Simulation summary

We ran r2SCAN meta-GGA on Sc substituting for Zr in Zr4RhCo (I422) (1 in 16) and found that its substitutional energy is 0.0 eV. We ran r²SCAN+SOC on the Nb2Si(101) surface (I4/mcm, No. 140) (7.8-Å-thick slab) and found that its calculated bandgap is 0.0 eV.